MACE-MPA-0+D3(BJ) (machine-learned potential) predicts that H₂HgNCl in Pmma has a shear modulus (Hill average) of 9.89 GPa, a Young's modulus (Hill average) of 27.20 GPa and a Poisson's ratio (Hill average) of 0.374.
MACE-MPA-0 (machine-learned potential) gives a neutral Seᵢ center in ordered CdS₀.₂Se₀.₈ in I4̄ (pure-element reservoirs, 30-atom supercell) a defect formation energy of 1.31 eV.
MS0 gives a neutral Vac_Sn center (site 2 of 3) in Sn₃Ge₇Si₂ in Cm (36 atoms/cell) a density of states within about 0.4 eV of the Fermi level of 0.183 states/eV per atom.
HSE06 hybrid DFT gives Mo4Se3Te5 in Pm a theoretical widest gap near the Fermi level of 0.986 eV and a theoretical gap between filled and empty levels of 0.986 eV.
mBEEF gives Ga substituting for Pt (next to 8 Al and 4 Pt) in MnPt3Al2 in P4/mmm (1 in 12) (remark: doubtful: it includes the strain energy of another functional's geometry) a substitution energy of 2.33 eV.
HSE12 gives the (101̄0) face of Pb₂CdSe₃ in P3̄m1 (slab thickness = 14.6 Å) an ionization potential of 5.27 eV.
HSE06 hybrid DFT predicts that ZrPd6In in P4/mmm has a theoretical band gap of 0.00 eV.
r2SCAN+D4+SOC gives the (010) surface of BaZnGa in Pnma (7.3 Å film) (remark: doubtful: it includes the strain energy of another functional's geometry) a surface energy of 0.70 J/m².
DD-r2SCANH gives a neutral As-on-P antisite (site 1 of 2) in Al3BP2As2 in R3m (32-atom cell) a theoretical widest gap near the Fermi level of 1.567 eV and a theoretical gap between filled and empty levels of 1.567 eV.
BEEF-vdW gives a neutral Tiᵢ center in TiPt₅P in P4/mmm (pure-element reservoirs, 28-atom supercell) (remark: doubtful: it includes the strain energy of another functional's geometry) a defect formation energy of 2.79 eV.
DFT (PBEsol) gives Mg5Pd4In4 in I4/m a lowest optical phonon at the zone centre (negative if imaginary) of 33.45 cm⁻¹.
vdW-DF-cx gives the (110) face of CrB-type HfAl (slab thickness = 6.2 Å) (remark: doubtful: it includes the strain energy of another functional's geometry) a surface energy of 2.39 J/m².
HSE03 gives a (110) film of K2NaZnF6 (about 9 Å thick, with Br for the outermost F) a theoretical band gap of 0.00 eV.
r2SCAN+D3(BJ) predicts that the (112̄0) face of BeZn₂Se₂Te in P3m1 (slab thickness = 4.0 Å) has a surface energy of 0.46 J/m².
mBEEF predicts that Hf3Fe2In in P4/mmm has a density of states within about 0.2 eV of the Fermi level of 0.510 states/eV per atom.
r2SCAN+SOC predicts that a neutral Cᵢ center in Zr₃Ta₄C₇ in P1 (pure-element reservoirs, 42-atom supercell) (remark: doubtful: it includes the strain energy of another functional's geometry) has a defect formation energy of 4.15 eV.